First-principles data

cubic yttrium oxide, vacant Y site (Va$_{\mathrm{Y}}$), charge +2, spin 3/2, on the Y site with 6 O at a mean 2.28 Å, about C2 symmetry, nucleus: Y with 6 O at 2.18 to 2.62 Å, 4.75 Å from the atom with the most spin, mean of 2 alike | HSE06 (remark: the state is in doubt; the ground state is unsure; the isotropic part lacks core polarization) | ⁸⁹Y hyperfine A-tensor eigenvalue of smallest magnitude: 0.26 MHz | ⁸⁹Y principal hyperfine coupling constant (intermediate in magnitude): 0.50 MHz | largest-magnitude principal component of A(⁸⁹Y): 0.51 MHz